DFT results

Q: What does DFT-r2SCAN give for Ir₃PtSr₂ (R-3m, rhombohedral)?
A: The volume is 19.2 Å³ per atom.

Task: estimate the r2SCAN+rVV10 result for CdSn5Te6 (P3m1).
Answer: density 6.17 g/cm³, energy above competing phases 27 meV/atom and cohesive energy 3.10 eV/atom

Task: estimate the DFT-r2SCAN result for Cu₁₀KSe₂ (P4/mmm, tetragonal).
Answer: computed band gap 0.00 eV

Task: estimate the r2SCAN+rVV10 result for INRa₂ (P-3m1, trigonal).
Answer: net moment 0.00 μB per atom

Q: What does HSE06+D3 give for Ga3SbSe2Br2 (Imm2)?
A: The computed band gap is 1.70 eV.

Q: What does DFT-r2SCAN give for quartz-type aluminium arsenate?
A: The electronic permittivity by r2SCAN is 2.56.

Q: What does r2SCAN+rVV10 give for BK₃P₂ (C2/c, monoclinic)?
A: The energy of formation is -0.54 eV per atom.

Task: estimate the DFT-HSE06 result for IO₅Pa (P2₁2₁2₁, orthorhombic).
Answer: computed least direct gap 4.27 eV and computed band gap with spin-orbit coupling 3.96 eV